DFT results

hybrid DFT (HSE06) run on NbTiWSi₆ [P2, No. 3] (remark: doubtful: it includes the strain energy of another functional's geometry) finished: formation energy = -0.52 eV/atom
r2SCAN+D3(BJ) run on Na2AgAsTe4 [I-4] finished: average volume per atom = 31.8 Å^3/atom
SevenNet-0 (machine-learned potential) run on SrZn₃Ag₂ [P6/mmm, No. 191] (remark: without LO-TO splitting) finished: top zone-centre optical mode = 159 1/cm
DFT (r2SCAN) run on CuMg₂AlTe₄ [I4̄2m, No. 121] finished: average electron effective mass = 0.18 m₀
DFT (r2SCAN) run on Y₂PdAg [P4/mmm, No. 123], -1% biaxial strain in the (110) plane finished: calculated bandgap = 0.00 eV
PET-MAD-S 1.6 (machine-learned potential) run on ScHfAg₄ [P4/mmm, No. 123] (remark: without LO-TO splitting) finished: top zone-centre optical mode = 218 1/cm
DFT (LDA) run on KBaSeBr [P4/mmm, No. 123] (remark: doubtful) finished: hole effective mass mh* harmonically averaged over directions = 0.439 m₀
r2SCAN0 run on CaC2N2Se2 [C2/c], +2.4% uniaxial strain along [010] finished: calculated minimum direct band gap = 5.159 eV